[r²SCAN+D4] hexagonal ZrCl₃ (space group P6₃/mcm): Zr spin magnetic moment ms = 0.10 μ_B